Computed values

According to r2SCAN + Boltzmann transport with a constant relaxation time, HfPdGe (space group P2_1/m) (at the r2SCAN equilibrium geometry, lattice constants ordered b < a < c) (remark: this method missed its lab check on Hall coefficients for a constant mean free path; so anisotropic that a polycrystal's value can lie far from the mean) has an ordinary weak-field Hall coefficient at 295 K (negative if electron-like) (averaged over directions) of 10.2 ×10⁻¹⁰ m³/C. At the r2SCAN with spin–orbit coupling + Boltzmann transport with a constant relaxation time level, Nb3Al2N (space group P4132) (r2SCAN structure) (remark: the same calculation in r2SCAN missed its lab check on Hall coefficients for a constant mean free path) shows an ordinary weak-field Hall coefficient at 295 K (negative if electron-like) of 0.241 ×10⁻¹⁰ m³/C. At the PBEsol + Boltzmann transport with a constant relaxation time level, BaAg5 (space group P6/mmm) (r2SCAN structure) (remark: the same calculation in r2SCAN missed its lab check on Hall coefficients for a constant mean free path; a component's sign depends on the scattering that is assumed; so anisotropic that a polycrystal's value can lie far from the mean) shows an ordinary weak-field Hall coefficient at 295 K (negative if electron-like) (field along a) of 0.635 ×10⁻¹⁰ m³/C, an ordinary weak-field Hall coefficient at 295 K (negative if electron-like) (field along c) of -5.24 ×10⁻¹⁰ m³/C and an ordinary weak-field Hall coefficient at 295 K (negative if electron-like) (averaged over directions) of -1.32 ×10⁻¹⁰ m³/C. At the r2SCAN with spin–orbit coupling + Boltzmann transport with a constant relaxation time level, YAuAl (space group Pnma) (r2SCAN structure, axes b < a < c) (remark: the same calculation in r2SCAN missed its lab check on Hall coefficients for a constant mean free path; a component's sign depends on the scattering that is assumed; so anisotropic that a polycrystal's value can lie far from the mean) shows an ordinary weak-field Hall coefficient at 295 K (negative if electron-like) (field along a) of 6.48 ×10⁻¹⁰ m³/C, an ordinary weak-field Hall coefficient at 295 K (negative if electron-like) (field along b) of 2.64 ×10⁻¹⁰ m³/C, an ordinary weak-field Hall coefficient at 295 K (negative if electron-like) (field along c) of 2.98 ×10⁻¹⁰ m³/C and an ordinary weak-field Hall coefficient at 295 K (negative if electron-like) (averaged over directions) of 4.03 ×10⁻¹⁰ m³/C. According to PBEsol + Boltzmann transport with a constant relaxation time, ScOsGe (space group P-62m) (structure optimized with r2SCAN) (remark: the same calculation in r2SCAN missed its lab check on Hall coefficients for a constant mean free path; a component's sign depends on the scattering that is assumed; may not be converged; so anisotropic that a polycrystal's value can lie far from the mean; numerically unsure, as it hardly conducts in one direction) has an ordinary weak-field Hall coefficient at 295 K (negative if electron-like) (field along a) of 8.66 ×10⁻¹⁰ m³/C, an ordinary weak-field Hall coefficient at 295 K (negative if electron-like) (field along c) of 46.8 ×10⁻¹⁰ m³/C and an ordinary weak-field Hall coefficient at 295 K (negative if electron-like) (averaged over directions) of 21.4 ×10⁻¹⁰ m³/C. At the r2SCAN with spin–orbit coupling + Boltzmann transport with a constant relaxation time level, PtPb2 (space group I4/mcm) (r2SCAN structure) (remark: the same calculation in r2SCAN missed its lab check on Hall coefficients for a constant mean free path; the mean Hall coefficient's sign depends on the scattering that is assumed) shows an ordinary weak-field Hall coefficient at 295 K (negative if electron-like) (field along a) of 1.71 ×10⁻¹⁰ m³/C, an ordinary weak-field Hall coefficient at 295 K (negative if electron-like) (field along c) of 0.673 ×10⁻¹⁰ m³/C and an ordinary weak-field Hall coefficient at 295 K (negative if electron-like) (averaged over directions) of 1.36 ×10⁻¹⁰ m³/C. According to LAK + Boltzmann transport with a constant relaxation time, ScNi4Sn (space group F-43m) (structure optimized with r2SCAN) (remark: the same calculation in r2SCAN missed its lab check on Hall coefficients for a constant mean free path) has an ordinary weak-field Hall coefficient at 295 K (negative if electron-like) of 2.47 ×10⁻¹⁰ m³/C. According to PBEsol + Boltzmann transport with electron-phonon scattering, Cu3Au-type ZrPt3 (remark: the same calculation in r2SCAN missed its lab check on Hall coefficients for a constant mean free path) has an ordinary weak-field Hall coefficient at 295 K (negative if electron-like) of 39.4 ×10⁻¹⁰ m³/C and a phonon-limited Hall mobility at 295 K of 390 cm²/(V s).